Simulation summary

optB86b-vdW on r²SCAN geometries gives Li on Ni's site in Ni3Si (Pm-3m) (rich limits set by the pure elements or spontaneous vacancies, ignoring other compounds) (remark: not checked against measurements) a heat of solution of bulk lithium at the Ni-rich limit of 0.28 eV and a heat of solution of bulk lithium at the Si-rich limit of -0.32 eV. r²SCAN+rVV10 on rescaled r²SCAN geometries predicts that one Br atom captured by the Ir monovacancy in IrSi (Pnma, No. 62) (Br coordinated by 6 Si and 1 Ir, vacancy formation energy included, Br from HBr releasing H2, removed Ir referenced to elemental Ir) (remark: not checked against measurements) has a solution energy E_sol excluding zero-point energy of 4.68 eV and a solution energy including r2SCAN zero-point energy of 4.68 eV.